Y4PdZn in P4/mmm by SevenNet-0 (machine-learned potential) → Voigt–Reuss–Hill shear modulus 14.10 GPa, E_Hill 38.97 GPa, C11 80.63 GPa, C12 52.83 GPa, C13 43.01 GPa, C33 64.33 GPa
ordered BaMg0.5Cd0.5Zn2Au2 in C2/m by PET-OMat-S (machine-learned potential) → Voigt–Reuss–Hill shear modulus 18.96 GPa, E_Hill 50.95 GPa, polycrystalline Poisson's ratio ν (Hill average) 0.344, polycrystalline longitudinal elastic wave velocity vl 3.036 km s⁻¹, speed of sound (shear waves, polycrystal) 1.481 km s⁻¹, Debye temperature derived from elastic moduli 173.2 K
CaMgS2 in R-3m by GGA-PBEsol → Voigt–Reuss–Hill shear modulus 43.97 GPa, E_Hill 108.9 GPa, C11 125.1 GPa, C12 40.64 GPa, C13 42.06 GPa
K2NaOBr in P4/mmm by GAM → Voigt–Reuss–Hill shear modulus 15.14 GPa, E_Hill 37.05 GPa, C11 42.94 GPa, C12 9.16 GPa, C13 10.89 GPa
Sr4SnS5 in I4/mmm by PET-OMAD-S (machine-learned potential) → Voigt–Reuss–Hill shear modulus 31.04 GPa, E_Hill 78.03 GPa, C11 93.58 GPa, C12 48.50 GPa, C13 18.70 GPa, C33 122.7 GPa
ZrPdTe4 in P-3m1 by PET-OMat-S (machine-learned potential) → Voigt–Reuss–Hill shear modulus 14.03 GPa, E_Hill 36.42 GPa, C11 75.69 GPa, C12 28.24 GPa, C13 18.49 GPa, C33 27.91 GPa
ScBiO4 in P2/c by GGA-PBEsol → Voigt–Reuss–Hill shear modulus 63.50 GPa, E_Hill 165.8 GPa, polycrystalline Poisson's ratio ν (Hill average) 0.305, polycrystalline longitudinal elastic wave velocity vl 5.688 km s⁻¹, speed of sound (shear waves, polycrystal) 3.013 km s⁻¹
Pd2P in Fm-3m by PET-OMAD-S (machine-learned potential) → Voigt–Reuss–Hill shear modulus 37.71 GPa, E_Hill 105.8 GPa, C11 224.8 GPa, C12 161.1 GPa, C44 42.22 GPa, polycrystalline Poisson's ratio ν (Hill average) 0.403
Hg2Zn2SSe3 in R3m by GGA-PBEsol → Voigt–Reuss–Hill shear modulus 19.29 GPa, E_Hill 52.08 GPa, C11 82.97 GPa, C12 40.66 GPa, C13 42.24 GPa, C33 108.7 GPa
HgCd6SeTe6 in R3m by PET-OMat-S+D3(BJ) (machine-learned potential) → Voigt–Reuss–Hill shear modulus 11.04 GPa, E_Hill 30.28 GPa, C11 58.04 GPa, C12 31.45 GPa, C13 27.75 GPa, C33 64.32 GPa
ordered TiNb0.5Ta1.5N3 in R3 by PET-OMat-S (machine-learned potential) → Voigt–Reuss–Hill shear modulus 151.1 GPa, E_Hill 385.7 GPa, C11 437.3 GPa, C12 154.2 GPa, C13 219.1 GPa, C33 569.5 GPa
Hf2TiN2 in R-3m by PET-MAD-S 1.6 (machine-learned potential) → Voigt–Reuss–Hill shear modulus 125.8 GPa, E_Hill 308.9 GPa, C11 358.8 GPa, C12 88.38 GPa, C13 109.0 GPa, C33 369.8 GPa
CsInS2 in I-4m2 by PET-OMAD-S (machine-learned potential) → Voigt–Reuss–Hill shear modulus 18.41 GPa, E_Hill 46.89 GPa, C11 72.98 GPa, C12 9.09 GPa, C13 22.53 GPa, C33 56.25 GPa
KMgSb in P4/nmm by GGA-PBEsol → Voigt–Reuss–Hill shear modulus 15.24 GPa, E_Hill 37.84 GPa, C11 56.25 GPa, C12 7.65 GPa, C13 14.17 GPa
TlGa3Te4S4 in P1 by PET-OMat-S (machine-learned potential) → Voigt–Reuss–Hill shear modulus 9.36 GPa, E_Hill 23.17 GPa, highest phonon frequency at q = 0 for the cell used in the calculation 274.8 cm⁻¹, polycrystalline Poisson's ratio ν (Hill average) 0.238, polycrystalline longitudinal elastic wave velocity vl 2.288 km s⁻¹, speed of sound (shear waves, polycrystal) 1.342 km s⁻¹
Sc3In2YN6 in P-3m1 by PET-OMAD-S (machine-learned potential) → Voigt–Reuss–Hill shear modulus 110.3 GPa, E_Hill 273.9 GPa, C11 347.5 GPa, C12 104.0 GPa, C13 86.63 GPa, C33 344.2 GPa
BaZrV2O8 in P-3m1 by BEEF-vdW → Voigt–Reuss–Hill shear modulus 28.55 GPa, E_Hill 74.25 GPa, C11 122.3 GPa, C12 59.73 GPa, C13 32.40 GPa
GeSn3O8 in Pmmm by r²SCAN → Voigt–Reuss–Hill shear modulus 103.7 GPa, E_Hill 267.9 GPa, polycrystalline Poisson's ratio ν (Hill average) 0.292, polycrystalline longitudinal elastic wave velocity vl 7.251 km s⁻¹, speed of sound (shear waves, polycrystal) 3.929 km s⁻¹, Debye temperature derived from elastic moduli 578.7 K
Sn5S2SeTe2 in C2/m by MACE-MPA-0 (machine-learned potential) → Voigt–Reuss–Hill shear modulus 18.80 GPa, E_Hill 49.47 GPa, polycrystalline Poisson's ratio ν (Hill average) 0.316, polycrystalline longitudinal elastic wave velocity vl 3.481 km s⁻¹, speed of sound (shear waves, polycrystal) 1.805 km s⁻¹, Debye temperature derived from elastic moduli 196.8 K
ordered Al0.25Ga0.75Sb0.75As0.25 in Pm by SevenNet-l3i5 (machine-learned potential) → Voigt–Reuss–Hill shear modulus 19.53 GPa, E_Hill 50.64 GPa, highest phonon frequency at q = 0 for the cell used in the calculation 291.4 cm⁻¹, polycrystalline Poisson's ratio ν (Hill average) 0.296, empirical Vickers hardness estimate 2.949 GPa, polycrystalline longitudinal elastic wave velocity vl 3.687 km s⁻¹
Cu5InP in P4/mmm by PET-OMat-S (machine-learned potential) → Voigt–Reuss–Hill shear modulus 36.56 GPa, E_Hill 98.76 GPa, C11 160.3 GPa, C12 79.37 GPa, C13 88.42 GPa, C33 160.6 GPa
TaNiIr2 in I-4m2 by MACE-MPA-0 (machine-learned potential) → Voigt–Reuss–Hill shear modulus 139.2 GPa, E_Hill 362.6 GPa, C11 452.7 GPa, C12 270.9 GPa, C13 220.4 GPa, C33 432.3 GPa
Nb4VZn in Amm2 by PET-OMAD-S (machine-learned potential) → Voigt–Reuss–Hill shear modulus 35.91 GPa, E_Hill 99.83 GPa, highest phonon frequency at q = 0 for the cell used in the calculation 233.0 cm⁻¹, ΔE_mix vs. Cmmm V5Zn and Cmmm Nb5Zn 17.93 meV/atom, polycrystalline Poisson's ratio ν (Hill average) 0.390, polycrystalline longitudinal elastic wave velocity vl 4.881 km s⁻¹
ordered Si1.5Ge1.5N4 in R-3m by PET-MAD-S 1.6 (machine-learned potential) → Voigt–Reuss–Hill shear modulus 215.8 GPa, E_Hill 515.1 GPa, C11 614.4 GPa, C12 142.1 GPa, C13 89.95 GPa, C33 645.9 GPa
ordered In0.75Al0.25As0.25Sb0.75 in P3m1 by PET-OMAD-S (machine-learned potential) → Voigt–Reuss–Hill shear modulus 21.64 GPa, E_Hill 56.10 GPa, C11 74.87 GPa, C12 33.70 GPa, C13 26.47 GPa, C33 90.08 GPa
Sb2GaN2As in P3m1 by PET-OMat-S (machine-learned potential) → Voigt–Reuss–Hill shear modulus 16.01 GPa, E_Hill 44.44 GPa, C11 107.2 GPa, C12 95.44 GPa, C13 32.53 GPa, C33 86.86 GPa
Rb2CdF2I2 in I4/mmm by GGA-PBEsol → Voigt–Reuss–Hill shear modulus 8.82 GPa, E_Hill 22.59 GPa, C11 40.84 GPa, C12 25.82 GPa, C13 4.74 GPa
Zr3Pt in Pm-3n by HSE03 → Voigt–Reuss–Hill shear modulus 26.56 GPa, E_Hill 74.89 GPa, C11 223.2 GPa, C12 96.37 GPa, C44 13.47 GPa, polycrystalline Poisson's ratio ν (Hill average) 0.410
RbHCl2 in I4/mcm by GGA-PBEsol → Voigt–Reuss–Hill shear modulus 7.21 GPa, E_Hill 18.52 GPa, C11 24.99 GPa, C12 13.31 GPa, C13 8.60 GPa, C33 20.03 GPa
Lu4SnC2As in P-6m2 by PET-OMat-S (machine-learned potential) → Voigt–Reuss–Hill shear modulus 52.07 GPa, E_Hill 130.3 GPa, C11 156.6 GPa, C12 57.52 GPa, C13 46.63 GPa, C33 172.2 GPa
ordered CsAcSe1.5S0.5 in Pm by PET-OMat-S (machine-learned potential) → Voigt–Reuss–Hill shear modulus 16.47 GPa, E_Hill 41.49 GPa, highest phonon frequency at q = 0 for the cell used in the calculation 187.7 cm⁻¹, ΔE_mix vs. R-3m CsAcS2 and R-3m CsAcSe2 2.903 meV/atom, polycrystalline Poisson's ratio ν (Hill average) 0.259, polycrystalline longitudinal elastic wave velocity vl 3.080 km s⁻¹
LaRu2RhB2 in Cmmm by PET-OMat-S (machine-learned potential) → Voigt–Reuss–Hill shear modulus 98.03 GPa, E_Hill 252.7 GPa, polycrystalline Poisson's ratio ν (Hill average) 0.289, polycrystalline longitudinal elastic wave velocity vl 5.931 km s⁻¹, speed of sound (shear waves, polycrystal) 3.231 km s⁻¹, Debye temperature derived from elastic moduli 448.2 K